[DFT (r2SCAN)] SrMgNi3Zn [No. 187]: mass per unit volume = 5.97 g cm⁻³, decomposition energy (negative if stable) = 109 meV per atom, cohesion energy = 3.22 eV/atom, electronic DOS g(E_F) = 0.55 per eV per atom